P in place of one Ir atom 0.3 Å below the Al/Ir-terminated IrAl(110) surface, P relaxes off the site by rev-vdW-DF2 → vertical position of P above the clean surface's outermost atoms 1.28 Å, off-centre displacement of the phosphorus atom 2.01 Å, P–Ir nearest-neighbour distance 2.28 Å, P–Al nearest-neighbour distance 2.54 Å, atoms-in-molecules (AIM) charge of phosphorus -0.71 e, largest shift in a host atom's position 0.16 Å
pyrrole adsorbed on Si0.5Ge0.5(100)-(2×1), with one H on each dimer atom, intact molecule, surface coverage 0.82 nm^-2 by HSE06-D3//r2SCAN+rVV10 (remark: not checked against measurements; one random arrangement of the alloy) → ΔE_ads (negative means binding) -0.40 eV
aqueous conversion of [VO2(C2H4O2)(H2O)3]⁺ (distorted octahedral, singlet, ligand bound by 1 carboxyl O, protonated at carboxyl O) to [VO2(C2H4O2)(H2O)2]⁺ (trigonal bipyramidal, singlet, ligand bound by 1 carboxyl O, protonated at carboxyl O), balanced by liquid water; ligand, in any protonation state: acetate by LC-ωPBE-D3(BJ)/SMD//B3LYP-D4 with no outer waters (remark: not checked against measurements) → Gibbs energy change under standard-state conditions at 25 °C 2.2 kJ mol⁻¹
monoclinic ZrO2, H at an interstitial site, charge 0, spin 1/2, about C1 symmetry, nucleus: Zr with 7 O at 2.08 to 2.26 Å, 3.24 Å from the atom with the most spin by PBEsol on HSE06 geometries (remark: hardly checked against measurements for such a metal; this charge is never the stable one; much of the isotropic part may be the PAW potential's error; the isotropic part is numerically unsure by about 3 MHz; the orbital term is left out, and may be large; the isotropic part lacks core polarization) → isotropic component of the ⁹¹Zr hyperfine tensor 16.4 MHz